Calculated properties

Within PBEsol, orthorhombic CdZnF$_4$ [Cmmm, orthorhombic] (at 12 GPa) is found to have a lattice parameter a of 6.700 Å, a cell parameter along the b axis of 6.712 Å, a cell length c of 3.242 Å, a calculated density of 5.781 g/cc, a mean nearest-neighbour distance of 1.991 Å and a minimum first-shell distance around F of 1.917 Å.